Calculated properties

r2SCAN+U run on Sr2CuRuO6 (I4/m) finished: Sr 4d contribution to N(E_F) in states per eV per Sr atom = 0.071, Cu 3d contribution to N(E_F) in states per eV per Cu atom = 0.10, Ru 4d contribution to N(E_F) in states per eV per Ru atom = 1.72, O 2p contribution to N(E_F) in states per eV per O atom = 0.44
HSE06 run on KInCl2 (P4/mmm) finished: calculated bandgap = 2.21 eV